Q: What does r2SCAN-L give for the barium nitride BaN6 (Fddd)?
A: The atomic volume is 17.0 A^3/atom.